intermetallic MnFe2Ni3 (space group Pmmm)
functional: PBEsol
volume per atom: 10.8 Å^3/atom